Computed values

At the DFT-r2SCAN level, zinc selenide (ZnSe) in No. 156 ((0001) in-plane biaxial strain of +2%) shows a static dielectric constant of 10. In the lab, unstrained ZnSe (F-43m) shows a static permittivity of 9.2 (300 K). According to DFT-r2SCAN, NaCsSeF6 in No. 149 ((0001) in-plane biaxial strain of +1%) has a static dielectric constant of 14. According to DFT-r2SCAN, tetragonal TiPbO3 (remark: doubtful: two programs disagree under PBEsol) has a static dielectric constant of 40. In experiments on it, the static permittivity is 200 (ceramic, approximate). According to DFT-r2SCAN, ordered Sc0.5In0.5N in No. 160 (remark: doubtful) has a static dielectric constant of 12. According to DFT-r2SCAN, potassium lutetium selenide (KLuSe2) in No. 164 ((10-10) in-plane biaxial strain of -2%) has a static dielectric constant of 11. According to r2SCAN+D3(BJ), chalcopyrite CuBS2 ((110) in-plane biaxial strain of +3%) has a static dielectric constant of 9. At the DFT-PBEsol level, InCuGeS4 in No. 82 ((100) in-plane biaxial strain of +2%) (remark: doubtful) shows a static dielectric constant of 11. According to DFT-r2SCAN, ordered Rb0.5K0.5O in No. 15 has a static dielectric constant of 6. According to DFT (LDA), Al2BP2As in No. 156 (remark: doubtful) has a static dielectric constant of 11. According to DFT-r2SCAN, Ga2S2Te in No. 109 has a static dielectric constant of 8. At the DFT-PBEsol level, GaInCdSe2Te2 in No. 5 (at p = 2 GPa) (remark: doubtful) shows a static dielectric constant of 13. According to DFT-r2SCAN, yttrium lithium sulfide (YLiS2) in No. 10 has a static dielectric constant of 12. According to r2SCAN+D3(BJ), Zn4As2IBr in No. 82 has a static dielectric constant of 13. According to DFT-PBEsol, ordered MgSb1.25As0.75 in No. 1 (remark: doubtful) has a static dielectric constant of 12. According to DFT-PBEsol, 2H-CuYO2 in No. 194 (+1% biaxial strain in (0001), no Poisson relaxation) has a static dielectric constant of 12. At the DFT-PBEsol level, niobium vanadium oxide (NbVO5) in No. 31 shows a static dielectric constant of 46. At the DFT-PBEsol level, Ag2Pb2SeTeF2 in No. 99 (remark: doubtful) shows a static dielectric constant of 68. According to DFT-r2SCAN, monoclinic Cu2SiS3 in Cc (+3% biaxial strain in the (001) plane, other dimensions held) has a static dielectric constant of 10. According to DFT-r2SCAN, CdBeZn2S4 in P3m1 has a static dielectric constant of 9. According to DFT-PBEsol, lanthanum aluminum selenide (LaAlSe2) in No. 11 (remark: doubtful) has a static dielectric constant of 31. At the DFT-r2SCAN level, lithium silver tantalum oxide (LiAgTa2O6) in No. 146 shows a static dielectric constant of 53. At the r2SCAN+D3(BJ) level, rubidium telluride (RbTe) in No. 55 (remark: doubtful) shows a static dielectric constant of 9. At the DFT-r2SCAN level, lutetium oxide (Lu2O3) in No. 62 shows a static dielectric constant of 25. When Lu2O3 (Ia-3) is measured, the static permittivity is 12.9 (polycrystal, 298 K). At the PBEsol+U level, Na6S2Se in No. 139 shows a static dielectric constant of 7.